First-principles data

α-cristobalite SiO₂ (101) with silanol number αOH = 4.9 nm⁻² (single silanols), N atom (in C6H16HfN2O; bonded to 2 C and Hf; N-C 1.44 to 1.45 Å, N-Hf 2.16 Å) of the adsorbed product of the step O-Hf(NEtMe)3* + O → O-HfO(NEtMe)2* + NEtMe (earlier: Hf(NEtMe)4 binds at O-H and loses NEtMe as HNEtMe), adsorbate coverage of 0.61 per nm² by r2SCAN ΔSCF on r2SCAN+rVV10 geometries (remark: not checked against measurements; the product may have lower forms; about the mean of a spin-split line) => ΔBE_initial-state(N 1s) vs. N bonded to 2 C and Hf in Hf(NEtMe)4(g) 2.93 eV
Si₃N₄ on polar Al₀.₂₅Ga₀.₇₅N surfaces, N atom (bonded to 2 Al at 1.83 to 2.02 Å and 2 Ga at 1.90 Å; 4.6 Å from the defect's centre; 1.3 Å into the Al0.25Ga0.75N from the interface at the N face (000-1) of Al0.25Ga0.75N) at an N vacancy (charge 0; spin moment 1 μB; 5.8 Å into the Al0.25Ga0.75N from the interface at the N face (000-1) of Al0.25Ga0.75N) in a stack by PBEsol ΔSCF on HSE06 geometries (remark: atoms' shifts narrowly missed their lab check; one small model of the interface) => initial-state part of the defect-induced N 1s BE shift (same atom, with vs. without the defect) 0.69 eV, final-state term of ΔEB(N 1s) relative to the same atom in the defect-free model 0.12 eV